First-principles data

[r²SCAN+rVV10] MgKP (P4/nmm): net magnetization = 0.00 μB/atom
[r²SCAN] TaRuO4 (I4_1md) (remark: the magnetic order is undecided): net magnetization = 0.17 μB/atom
[r²SCAN] NbCaN2 (I4_1/amd): net magnetization = 0.00 μB/atom
[r²SCAN+rVV10] In2SnSe4 (Cc): net magnetization = 0.00 μB/atom